{"compound": "InGaZnO4 (amorphous, low density, 4.75 g/cm³)", "system": "In atom (bonded to 5 O; to 6 O without the defect; 3.00 Å from the defect) at interstitial H (charge -1; as a hydroxyl; nearest metals Ga at 2.4 Å, Zn at 2.5 Å, In at 2.5 Å, Zn at 3.0 Å and In at 3.0 Å)", "method": "r2SCAN", "remark": "not checked against measurements; a learned potential made the glass; it may ionize in a larger cell; metals trap two of the electrons, and in HSE06 such forms are almost never as stable as charge +1; without the cell's charged background, about 0.2 eV higher per unit of positive charge; with the core hole its sign may differ", "In 1s binding energy shift without final-state effects, relative to the In average in the defect-free film [eV]": 0.19, "initial-state In 1s core-level binding energy shift relative to the same atom in the defect-free structure [eV]": 0.08}